1. monoclinic NaCr2MoF8 [C2/m]: r²SCAN+U formation energy -2.78 eV/atom
2. orthorhombic Cs3TiF8 [Cmcm]: DFT-HSE06 calculated energy gap 4.41 eV
3. orthorhombic U2TiS5 [Pnma]: DFT-r2SCAN Bader partial charge averaged over U sites 1.96 e, Bader partial charge averaged over Ti sites 1.79 e, Bader partial charge averaged over S sites -1.14 e
4. trigonal Rb3Li2AgF9 [P-3m1]: DFT-r2SCAN main component Vzz of the EFG tensor at Li 0.24 ×10²¹ V/m², EFG asymmetry parameter η at the Li site 0.00, Li quadrupolar coupling magnitude 0.228 MHz, highest zero-field quadrupole resonance frequency of the Li nuclei 0.114 MHz, main component Vzz of the EFG tensor at Ag -0.07 ×10²¹ V/m², EFG asymmetry parameter η at the Ag site 0.00
5. trigonal TaNb4V [P-3m1]: DFT-r2SCAN spontaneous magnetization 0.17 T, spin polarisation P(EF) 0.0 %
6. orthorhombic ordered Hf0.5Zr1.5Ge [Fmm2]: DFT-r2SCAN bare intraband plasma frequency ħω_p 3.67 eV, minimum principal-axis bare plasma energy ħω_p,min 2.78 eV, first (lowest) plasmon energy 17.69 eV, solar absorptivity of the opaque material 46 %, luminous transmittance of a 10 nm thick film 27 %, width of the hyperbolic region 0.00 eV
7. triclinic C7H8BrCuNO [P-1]: DFT-HSE06 calculated energy gap 3.51 eV
8. triclinic C13H18N6O [P-1]: r²SCAN+rVV10 shifted to the HSE06 gap refractive index in the long-wavelength limit 1.77, ε_inf 3.14, n at 589 nm 1.83, Δn (long-wavelength limit) 0.271, optical birefringence at 589 nm 0.322, νd 18
9. triclinic La8RuAu2C [P-1], Ru-99 Mossbauer data: DFT-r2SCAN chemical isomer shift of Ru relative to ruthenium metal 0.47 mm/s, ruthenium nuclear quadrupole coupling e²Qq -0.40 mm/s, main component Vzz of the EFG tensor at Ru -5.11 ×10²¹ V/m², EFG asymmetry parameter η at the Ru site 0.23
10. trigonal LiBaTmCl6 [P-31c]: DFT-HSE06 (remark: 4f levels left out) calculated smallest direct band-gap energy Eg,dir 6.94 eV
11. orthorhombic PbGdCuSe3 [Cmcm]: r²SCAN+rVV10 absolute local spin moment on Gd including SOC 6.96 μ_B
12. Sc2HfNi3 [Cmmm]: DFT-r2SCAN average QTAIM atomic volume of Sc 11.0 Å3, average QTAIM atomic volume of Hf 14.0 Å3, average QTAIM atomic volume of Ni 19.5 Å3
13. monoclinic ordered Hf0.5Zr0.5Se2 [C2/m]: r²SCAN+rVV10 conduction-band effective mass 0.44 m0
14. monoclinic Zr4C2ON [P2/m]: DFT-r2SCAN Zr–C nearest-neighbor distance 2.27 Å, Zr–N nearest-neighbor distance 2.34 Å, Zr–O nearest-neighbor distance 2.39 Å
15. orthorhombic Sr3MoN4 [Pbca]: r²SCAN shifted to the HSE06 gap refractive index in the long-wavelength limit 2.29, ε_inf 5.25, n at 589 nm 2.42, Δn (long-wavelength limit) 0.050, optical birefringence at 589 nm 0.059, νd 13
16. trigonal AlSnSbO6 [P-31c]: r²SCAN shifted to the HSE06 gap refractive index in the long-wavelength limit 1.91, ε_inf 3.64, n at 589 nm 1.94, Δn (long-wavelength limit) 0.056, optical birefringence at 589 nm 0.055, νd 38
17. monoclinic C15H23NO [C2]: r²SCAN+rVV10 stiffness coefficient c44 4.7 GPa, stiffness coefficient c55 5.1 GPa, stiffness coefficient c66 4.7 GPa, stiffness coefficient c15 0.0 GPa, stiffness coefficient c25 0.2 GPa, stiffness coefficient c35 -0.7 GPa
18. monoclinic Ba8SrCa2 [C2/m]: DFT-r2SCAN spontaneous magnetization 0.003 T, spin polarisation P(EF) -6 %
19. tetragonal Ti4VGa3 [I4/mcm]: DFT-r2SCAN Ti 3d electron count per atom (filled states) 2.9, band center ε_3d − EF of occupied Ti states -1.35 eV, V 3d electron count per atom (filled states) 3.9, band center ε_3d − EF of occupied V states -1.33 eV, Ga 4s electron count per atom (filled states) 1.2, band center ε_4s − EF of occupied Ga states -6.72 eV
20. tetragonal BaPt2In2 [P4/nmm]: DFT-r2SCAN Ba 5p electron count per atom (filled states) 5.9, band center ε_5p − EF of occupied Ba states -13.54 eV, Pt 5d electron count per atom (filled states) 9.2, band center ε_5d − EF of occupied Pt states -2.93 eV, In 5s electron count per atom (filled states) 1.3, band center ε_5s − EF of occupied In states -5.64 eV
21. rhombohedral Sr3Y3ScSe8 [R-3m]: r²SCAN+rVV10 modulus of rigidity 35.8 GPa, Young's modulus 88.9 GPa, Poisson coefficient 0.24, ρ 4.86 g cm⁻³, bulk modulus (K) 57.6 GPa, universal anisotropy index A^U 1.0
22. monoclinic Rb3Cu2InF9 [C2/m]: r²SCAN+U density of states at the Fermi level 0.056 per eV per atom
23. orthorhombic LiSr2NH2 [Pnma]: r²SCAN shifted to the HSE06 gap refractive index in the long-wavelength limit 2.12, ε_inf 4.51, n at 589 nm 2.34, Δn (long-wavelength limit) 0.082, optical birefringence at 589 nm 0.139, direct optical absorption onset E_onset at 1 μm⁻¹ 2.56 eV
24. tetragonal Ba2CuAu3Ga4 [P-4m2]: DFT-r2SCAN N(EF) with SOC 0.52 per eV per atom
25. tetragonal La2Pd3AuGa4 [P-4m2]: DFT-r2SCAN CIELAB lightness L* 82, a* 0.00, CIE 1976 b* coordinate 10, CIELAB chroma C* 10
26. tetragonal FePt2Zn [I4/mmm]: r²SCAN + SOC MAE density -13.1 MJ/m³, magneto-crystalline anisotropy energy E_MCA -4.6 meV per magnetic atom, spin part of the magnetisation 0.82 T
27. orthorhombic ZrNb2As [Cmcm]: DFT-r2SCAN bare intraband plasma frequency ħω_p 3.69 eV, minimum principal-axis bare plasma energy ħω_p,min 3.53 eV, first (lowest) plasmon energy 19.63 eV, solar absorptivity of the opaque material 45 %, luminous transmittance of a 10 nm thick film 20 %, width of the hyperbolic region 0.00 eV
28. HgCdPo2 [R3m]: DFT-HSE06 calculated band gap in the presence of spin-orbit coupling 0.00 eV
29. monoclinic Tl2GdP2S7 [C2/m]: r²SCAN+rVV10 Tl 6s electron count per atom (filled states) 1.9, Tl 6s-band center vs. VBM (occupied states) -3.74 eV, Tl 6p electron count per atom (filled states) 0.8, Gd 5d electron count per atom (filled states) 1.7, Gd 4f electron count per atom (filled states) 7.1, Gd 4f-band center vs. VBM (occupied states) -4.44 eV
30. Sr2Rh5InB2 [P4/mbm]: DFT-r2SCAN intraband plasma frequency 3.52 eV, root-mean-square Fermi velocity 4.57 ×10⁵ m/s, ρ0 × λ 19.9 ×10⁻¹⁶ Ω m², minimum plasma frequency 3.52 eV, maximum plasma energy ħω_p 3.53 eV, resistivity scaling figure of merit ρλ for the best axis 18.7 ×10⁻¹⁶ Ω m²
31. orthorhombic Y2Co3 [Immm]: DFT-r2SCAN average QTAIM atomic volume of Y 16.2 Å3, average QTAIM atomic volume of Co 19.1 Å3
32. monoclinic Ba2LaCu5S6 [C2/m]: r²SCAN shifted to the HSE06 gap index of refraction at 17° to the a-axis for a wavelength of 589 nm 2.78, refractive index at 19° from [001] at a wavelength of 589 nm 2.88, refractive index at 589 nm for light polarized along b 2.88